Q: What does r²SCAN+U and HSE06 give for BaMo(BO₃)₂ (P1̄, No. 2)?
A: The electronic dielectric constant is 3.50, the lattice contribution to the static dielectric constant is 8.05, the refractive index (RI) is 1.87, the double refraction is 0.228, the normal-incidence reflectance below the band gap is 0.092 and the optical polarizability is 13.8 Å³ per formula unit.

Task: estimate the r²SCAN+rVV10 result for bismuth scandium selenide (BiScSe₃) (R3m, No. 160).
Answer: formation energy -1.2 eV/atom